LDA predicts that SnGeO$_2$ (P4/nmm) (-1.5% (001) biaxial strain) has an energy relative to the unstrained cell of 4.889 meV/atom and a mean in-plane stress, positive in tension of -3.552 GPa.

optB88-vdW predicts that Zr$_2$N (P4$_2$/mnm) (ε = +3.6% along [001], all other strain components zero) has a density of states within about 0.2 eV of the Fermi level of 0.547 states/eV per atom.

r2SCAN+rVV10 predicts that α-lead tin fluoride (remark: doubtful: two programs disagree under rev-vdW-DF2) has a lattice constant c of 10.21 Å. As measured, PbSnF4 (P4/nmm) has a = 4.226, c = 11.441 Å (tetragonal, 300 K, neutron diffraction).

GGA-PBE predicts that In$_2$AlP$_2$As (P3m1) (at 0.5 GPa) has a lowest optical phonon at the zone centre (negative if imaginary) of 51.00 cm⁻¹.

LDA gives PbGe$_2$C (P3m1) (at 6 GPa) a volume of 17.5 Å³ per atom.

PET-OMat-S (machine-learned potential) predicts that In$_8$P$_5$As$_3$ (Pm) has a formation energy of -0.22 eV per atom.

SevenNet-0 (machine-learned potential) predicts that aluminum tantalate (AlTaO$_4$) (C2/m) (-1% (001) biaxial strain) has an energy relative to the unstrained cell of 2.714 meV/atom and a mean in-plane stress, positive in tension of -3.656 GPa.

GGA-PBE gives cobalt(II) telluride (CoTe) (P6$_3$/mmc) ((0001) biaxial strain, ε$_∥$ = +1.5%, ε$_⊥$ = 0) a mean distance to the nearest neighbour of 2.647 Å, a shortest distance from Te to its first shell of neighbours of 2.647 Å and a longest distance from Te to its first shell of neighbours of 2.647 Å.